{"compound": "Mg2YAs2", "space_group": "P-3m1", "method": "r²SCAN", "DOS within ~0.2 eV of EF [states/eV per atom]": 0.315, "shear modulus (VRH average) [GPa]": 42.69, "Young's modulus (Voigt–Reuss–Hill average) [GPa]": 106.6, "elastic constant C11 [GPa]": 120.0, "elastic constant C12 [GPa]": 48.65, "elastic constant C13 [GPa]": 45.34}
{"compound": "NbNiSi", "space_group": "I4/mmm, no. 139", "method": "TM", "DOS within ~0.2 eV of EF [states/eV per atom]": 0.668}